First-principles data

DFT-r2SCAN predicts that Al3Ag5 (Pmm2, #25) has a formation energy of -0.02 eV per atom.
DFT-r2SCAN predicts that In3Sc12Y (P4/mmm, #123) has a formation energy of -0.23 eV per atom.
r²SCAN+rVV10 gives Rb3Ru2Cl9 (P63/mmc) a formation energy of -1.53 eV per atom.
DFT-r2SCAN predicts that BeNa2GeSe4 (I-4, #82) has a formation energy of -0.90 eV per atom.
DFT-r2SCAN gives Pt6Ni3LaCa2 (R-3m, #166) a formation energy of -0.79 eV per atom.
DFT-r2SCAN gives Sc2PdBaSe4 (Cmcm, #63) a formation energy of -1.76 eV per atom.
DFT-r2SCAN predicts that PuCa2NaS4 (P2/m, #10) has a formation energy of -2.17 eV per atom.
DFT-r2SCAN gives ScMn2Li3Se6 (C2/m, #12) a formation energy of -1.27 eV per atom.
DFT-r2SCAN predicts that RuNi2Y6 (Immm, #71) has a formation energy of -0.25 eV per atom.
r²SCAN+rVV10 gives C14H19NO5 (P1, #1) a formation energy of -0.32 eV per atom.
r²SCAN+rVV10 predicts that Cs4PCl (R-3m, #166) has a formation energy of -0.95 eV per atom.
r²SCAN+rVV10 gives AuO2Cl (C2/c, #15) a formation energy of -0.07 eV per atom.